r2SCAN predicts that AlTc2 [#139] has a ρ(300 K) for 8 nm × 8 nm wire (r2SCAN, SOC-corrected where applicable) of 25.2 μΩ cm, an electron transport relaxation time τ_tr at room temperature (Drude model, r2SCAN, incl. any SOC correction) of 14.0 fs, a phonon-limited resistivity at 77 K from the Ziman formula (r2SCAN, including any spin-orbit correction) of 1.53 μΩ cm, a plasma energy ħω_p calculated with r2SCAN, including any SOC shift of 4.96 eV, a relative increase in electron-phonon resistivity with temperature at room temperature in r²SCAN (spin-orbit correction included, if any) of 0.389 % per K and a ρ_max/ρ_min over directions (r2SCAN, SOC-corrected where applicable) of 1.71.
r2SCAN predicts that In11Cu2Ni4La5 [#65] has a ρ(300 K) for 8 nm × 8 nm wire (r2SCAN, SOC-corrected where applicable) of 84.5 μΩ cm, an electron momentum relaxation time at room temperature (Drude model) of 13.6 fs, a phonon-limited resistivity at 77 K from the Ziman formula (r2SCAN, including any spin-orbit correction) of 17.83 μΩ cm, a Drude plasma frequency calculated with r2SCAN of 2.03 eV, a relative increase in electron-phonon resistivity with temperature at room temperature in r²SCAN (spin-orbit correction included, if any) of 0.345 % per K and a ρ_max/ρ_min over directions (r2SCAN, SOC-corrected where applicable) of 2.05.
r2SCAN predicts that Zr4ScN5 [#87] has a ρ(300 K) for 8 nm × 8 nm wire (r2SCAN, SOC-corrected where applicable) of 19.4 μΩ cm, an electron momentum relaxation time at room temperature (Drude model) of 6.16 fs, a phonon-limited resistivity at 77 K from the Ziman formula (r2SCAN, including any spin-orbit correction) of 1.17 μΩ cm, a Drude plasma frequency calculated with r2SCAN of 7.23 eV, a relative increase in electron-phonon resistivity with temperature at room temperature in r²SCAN (spin-orbit correction included, if any) of 0.444 % per K and a ρ_max/ρ_min over directions (r2SCAN, SOC-corrected where applicable) of 1.27.
r2SCAN gives Pd4YLa [#63] a ρ(300 K) for 8 nm × 8 nm wire (r2SCAN, SOC-corrected where applicable) of 37.7 μΩ cm, an electron transport relaxation time τ_tr at room temperature (Drude model, r2SCAN, incl. any SOC correction) of 27.8 fs, a phonon-limited resistivity at 77 K from the Ziman formula (r2SCAN, including any spin-orbit correction) of 3.99 μΩ cm, a plasma energy ħω_p calculated with r2SCAN, including any SOC shift of 2.94 eV, a relative increase in electron-phonon resistivity with temperature at room temperature in r²SCAN (spin-orbit correction included, if any) of 0.348 % per K and a ratio of the resistivity along the least conductive direction to that along the most conductive of 1.61.
r2SCAN gives In2PdCa [#63] a ρ(300 K) for 8 nm × 8 nm wire (r2SCAN, SOC-corrected where applicable) of 25.5 μΩ cm, an electron momentum relaxation time at room temperature (Drude model) of 13.1 fs, a phonon-limited resistivity at 77 K from the Ziman formula (r2SCAN, including any spin-orbit correction) of 3.14 μΩ cm, a Drude plasma frequency calculated with r2SCAN of 4.87 eV, a relative increase in electron-phonon resistivity with temperature at room temperature in r²SCAN (spin-orbit correction included, if any) of 0.347 % per K and a ρ_max/ρ_min over directions (r2SCAN, SOC-corrected where applicable) of 1.80.
r2SCAN gives Sc5Si3 [#193] a ρ(300 K) for 8 nm × 8 nm wire (r2SCAN, SOC-corrected where applicable) of 122.7 μΩ cm, an electron transport relaxation time τ_tr at room temperature (Drude model, r2SCAN, incl. any SOC correction) of 15.3 fs, a phonon-limited resistivity at 77 K from the Ziman formula (r2SCAN, including any spin-orbit correction) of 12.65 μΩ cm, a plasma energy ħω_p calculated with r2SCAN, including any SOC shift of 1.84 eV, a temperature coefficient of resistivity (TCR) due to electron-phonon scattering at room temperature of 0.380 % per K and a ρ_max/ρ_min over directions (r2SCAN, SOC-corrected where applicable) of 1.24.
r2SCAN predicts that In4As3Se [#121] has a ρ(300 K) for 8 nm × 8 nm wire (r2SCAN, SOC-corrected where applicable) of 65.9 μΩ cm, an electron transport relaxation time τ_tr at room temperature (Drude model, r2SCAN, incl. any SOC correction) of 11.3 fs, a phonon-limited resistivity at 77 K from the Ziman formula (r2SCAN, including any spin-orbit correction) of 7.07 μΩ cm, a plasma energy ħω_p calculated with r2SCAN, including any SOC shift of 3.51 eV, a relative increase in electron-phonon resistivity with temperature at room temperature in r²SCAN (spin-orbit correction included, if any) of 0.348 % per K and a ρ_max/ρ_min over directions (r2SCAN, SOC-corrected where applicable) of 1.13.
r2SCAN predicts that AlInPd2 [#123] has a ρ(300 K) for 8 nm × 8 nm wire (r2SCAN, SOC-corrected where applicable) of 19.5 μΩ cm, an electron transport relaxation time τ_tr at room temperature (Drude model, r2SCAN, incl. any SOC correction) of 10.1 fs, a phonon-limited electrical resistivity at 77 K from the Ziman formula of 1.67 μΩ cm, a plasma energy ħω_p calculated with r2SCAN, including any SOC shift of 7.52 eV, a relative increase in electron-phonon resistivity with temperature at room temperature in r²SCAN (spin-orbit correction included, if any) of 0.350 % per K and a ρ_max/ρ_min over directions (r2SCAN, SOC-corrected where applicable) of 1.12.